Computed values

Task: estimate the transition-state theory on optB88-vdW//r²SCAN+rVV10 result for the reaction Mo(C6H6)(C6H6·H)* + H2 → MoH(C6H6)* + C6H6·H2 on amorphous SiO2 with 4.1 OH per nm², carrying the product of O-H* + Mo(C6H6)2 → O-Mo(C6H6)(C6H6·H)* (surface cell area 1.45 nm², p = 10 Pa) (remark: not checked against measurements; a lower path may exist; one patch of a glass that a learned potential made; the precursor's own reaction is doubtful; the saddle covers only part of the step; the slab has a lower form).
Answer: lg(r_net / s⁻¹) per site, competing pathways excluded, T = 150 °C -13.0, lg(r_net / s⁻¹) per site, competing pathways excluded, T = 250 °C -9.0, lg(r_net / s⁻¹) per site, competing pathways excluded, T = 350 °C -6.3 and lg(r_net / s⁻¹) per site, competing pathways excluded, T = 450 °C -4.5

Q: What does LAK + Boltzmann transport with a constant mean free path give for IrCaSi3 (I4mm) (r2SCAN-optimized geometry) (remark: the same calculation in r2SCAN missed its lab check)?
A: The 295 K Hall concentration (unsigned, from the mean Hall coefficient) is 3.20 ×10²² cm⁻³ and the μ_H(295 K) per nm of mean free path is 1.25 cm²/Vs.

Task: estimate the DFT-LDA result for MoS2 (4 ML, layer sequence AbA BcB CbC BcB) (stacking listed bottom to top, anions in uppercase) (remark: not checked against measurements).
Answer: VBM relative to the vacuum level above -5.472 eV and CBM energy referenced to the top-surface vacuum level -4.613 eV

Q: What does rev-vdW-DF2 with spin-orbit coupling give for a Janus WSSe monolayer (Se-W-S, S facing up) on a single MoSe2 layer in AbA CbC registry (sites labeled bottom to top, uppercase for anions and lowercase for cations, strained to the same lattice parameter) (remark: not checked against measurements)?
A: The calculated band-gap energy is 1.09 eV.

Q: What does r²SCAN+rVV10//rev-vdW-DF2 give for the elementary step CH3C(C)CCH3* → CH3C(C)CCH2* + H* on the Ru/Si-terminated (110) surface of RuSi in the CsCl structure type (remark: the same calculation in rev-vdW-DF2 missed its lab check)?
A: The activation energy from the adsorbed reactant is 0.63 eV.

Q: What does transition-state theory on ωB97M-V//PBE0-D3(BJ) with Lindemann falloff give for the gas-phase reaction BHF2 → BF + HF (remark: this method missed its lab check on main-group rates)?
A: The log10 of the rate constant in s⁻¹ at 300 °C in 100 Pa of N2 is -26.1.

Q: What does rev-vdW-DF2 give for the reaction NiCp(NO)(g) + 4 SiHCl3(g) + 4 H2(g) → NiSi(s) + CpH(g) + 3 SiCl2(g) + 6 HCl(g) + NH3(g) + H2O(g) (remark: this method missed its lab check, putting depositions too far uphill)?
A: The reaction energy from total electronic energies is 4.68 eV, the reaction free energy at 200 °C with each gas at 1 bar is 2.42 eV, the reaction free energy at 300 °C with each gas at 1 bar is 1.89 eV and the reaction free energy at 400 °C with each gas at 1 bar is 1.37 eV.

Q: What does LAK + defect scattering theory give for a Si vacancy in TiSi2 (titanium disilicide) (Fddd) (a < b < c axis setting) (remark: not checked against measurements)?
A: The orientationally averaged specific residual resistivity (dilute limit) is 28.5 μΩ cm per at.%.

Q: What does HSE06 (partly with r²SCAN force constants) + T-matrix and Boltzmann transport give for Sb on P's site in zinc-blende InP (F-43m) (neutral, 1e20 defects/cm³, 300 K, relaxation-time approximation) (remark: the same calculation in r2SCAN missed its lab check)?
A: The 50% accumulation frequency of the lattice thermal conductivity is 1.3 THz and the phonon mean free path ℓ at which the normalised accumulated κ is 50% is 280 nm.

Task: estimate the DD-RSH-CAM result for interstitial Cl in rutile germanium dioxide (P42/mnm).
Answer: d_NN(Cl–O) at q = +3 1.60 angstrom, d_NN(Cl–O) at q = +2 1.74 angstrom, d_NN(Cl–O) at q = +1 1.69 angstrom and d_NN(Cl–Ge) at q = -1 2.14 angstrom

Task: estimate the transition-state theory on HSE06-D3(BJ)//r²SCAN+rVV10 result for the reaction O-H* + HfI4 → O-HfI3* + HI (first ligand exchange) on hydroxylated α-Al2O3(0001) surface (15.3 bridging OH nm⁻²) (slab model with a 1.37 nm² lateral cell) (remark: r2SCAN+rVV10 missed its lab check on barriers; a lower path may exist; a more strongly bound state lies off this path).
Answer: common logarithm of the rate constant in s⁻¹ for the adsorbed reactant to cross the barrier at 100 °C -1.2, common logarithm of the rate constant in s⁻¹ for the adsorbed reactant to cross the barrier at 200 °C 1.9, common logarithm of the rate constant in s⁻¹ for the adsorbed reactant to cross the barrier at 300 °C 3.9 and common logarithm of the rate constant in s⁻¹ for the adsorbed reactant to cross the barrier at 400 °C 5.4

Task: estimate the r²SCAN+rVV10 result for initially bare Si0.5Ge0.5(100), with buckled dimers (p(2×2)), after adsorbing 4.9 F per nm² (periodic surface cell, 1.23 nm² in area) (remark: a rebuilt layer, which a real surface needn't reach; one random arrangement of the alloy).
Answer: average Bader charge before modification on lifted surface Si bonded to 3 added F 0.21 e and Bader charge after modification (mean), lifted surface Si bonded to 3 added F 2.12 e

Q: What does rev-vdW-DF2//r²SCAN+rVV10 give for the reaction Mo(PhEt)2 → C16H19Mo* + H* (by C-H scission; Mo(PhEt)2 = bis(ethylbenzene)molybdenum) at a full inhibitor layer of acetic acid (bound by AcOH → C2H3O* + O* + ½ H2; 3.9 per nm²), less one molecule per cell, on bare Mo(110) surface (1.54 nm² of surface per supercell) (remark: not checked against measurements; an unconfirmed saddle; the inhibitors move aside, over an unknown barrier)?
A: The transition-state energy relative to the separated reactants is -0.98 eV and the shift of the transition-state energy by the inhibitor, inhibited less uninhibited surface, each at its best site is 2.11 eV.

Task: estimate the B2GP-PLYP-D3(BJ)//ωB97X-D3(BJ) result for the gas-phase dissociative electron attachment e⁻ + Sb(iPr)Cl2 → SbCl2 + iPr⁻ (remark: not checked against measurements).
Answer: thermochemical threshold at 0 K 2.63 eV

Task: estimate the B2GP-PLYP-D3(BJ)//ωB97X-D3(BJ) result for the gas-phase dissociation Ir(MeCp)(chd) → Ir(MeCp) + chd (chd: 1,3-cyclohexadiene) (remark: not checked against measurements).
Answer: 0 K bond dissociation energy 5.26 eV

Task: estimate the rev-vdW-DF2 result for the surface reaction NH2NH_ads → NHNH_ads + H_ads on Ru(0001) with 11.8 × 10¹⁴ cm⁻² of preadsorbed O (slab area 1.02 × 10⁻¹⁴ cm² per cell) (remark: not checked against measurements).
Answer: Δ_rE for separately adsorbed species 0.99 eV

Q: What does B2GP-PLYP-D3(BJ)//ωB97X-D3(BJ) give for the gas-phase dissociative electron attachment e⁻ + InMeF(dmp) → InF(dmp) + CH3⁻ (dmp: 3-dimethylaminopropyl) (remark: not checked against measurements)?
A: The thermochemical threshold at 0 K is 2.76 eV.

Task: estimate the GGA-PBEsol result for substitutional Y on the Al site at the 1/2⟨110⟩ 60° dislocation in Al (aluminum) (Fm-3m) (b = 1/2⟨110⟩, line direction ⟨110⟩, slip plane (111), defect spacing of 8.5 Å along the line).
Answer: nearest-neighbor distance of Y in the bulk 2.91 angstrom and q_Löwdin(Y), bulk -0.08 e

Q: What does r2SCAN meta-GGA give for Pb on Ga's site in wurtzite GaN (P63mc) (charge +1)?
A: The Pb displacement from the ideal lattice site is 0.01 angstrom.

Task: estimate the RPBE on r²SCAN+rVV10 geometries result for one Cu atom on a perfect, vacancy-free 1T-HfS2 ML sheet (freestanding) (remark: not checked against measurements; may not be converged).
Answer: through-sheet diffusion barrier from where the atom lands 2.60 eV

Q: What does rev-vdW-DF2 give for the cyclo[CH(SiH3)CHCHCHCH](a) → cyclo[CH(SiH2)CHCHCHCH](a) + H(a) step on a CoSi2(111) slab with Si termination (remark: this method missed its lab check; DFT didn't follow the whole path)?
A: The activation energy from the adsorbed reactant is 0.73 eV and the transition-state energy relative to the gas-phase reactant is -0.06 eV.

Q: What does RPBE//rev-vdW-DF2 give for Ti(N(CH3)2)2 adsorbed on Si-terminated TiSi(210) (axes b < c < a) (remark: the same calculation in rev-vdW-DF2 missed its lab check)?
A: The formation energy ΔE_f with respect to solid titanium and gaseous CH4, NH3 and H2 is 3.61 eV.

Task: estimate the transition-state theory on optB88-vdW//r²SCAN+rVV10 result for (cyclopentadienyl)tris(dimethylamido)hafnium adsorbed on a full inhibitor layer of trimethoxy(propyl)silane (bound by Si(nPr)(OMe)3 → SiC5H13O2* + CH2O* + ½ H2; 2.0 per nm²) on bare W(110) surface (surface cell area 1.48 nm², p = 10 Pa) (remark: not checked against measurements; with estimated vibrations).
Answer: log₁₀ of the equilibrium fractional surface coverage of the undissociated molecule at 250 °C, reactions excluded -4.9

Task: estimate the transition-state theory on rev-vdW-DF2//r²SCAN+rVV10 result for the etch step (*Si)2(*SiH)SiH + H2O(g) → (*Si)2SiH(OH) + *SiH2 (H2O breaking the Si-Si dimer bond) on silicon (100)-(2×1) with a single hydrogen on each dimer atom (periodic surface cell, 1.18 nm² in area) (remark: r2SCAN+rVV10 missed its lab check on barriers).
Answer: log10 of the reaction rate per free site (s⁻¹) from the gas at 1 Torr and 25 °C -15.6, log10 of the reaction rate per free site (s⁻¹) from the gas at 1 Torr and 250 °C -7.8, log10 of the reaction rate per free site (s⁻¹) from the gas at 1 Torr and 600 °C -3.5, lg(k/s⁻¹) at 25 °C, reactant already adsorbed -9.2 and lg(k/s⁻¹) at 250 °C, reactant already adsorbed -0.3